Simulation summary

Formula; Symmetry; Method; Computed band gap [eV]
Sr2ZrTiO6 (strontium zirconium titanium oxide); No. 225; GW (G0W0 from PBE); 4.11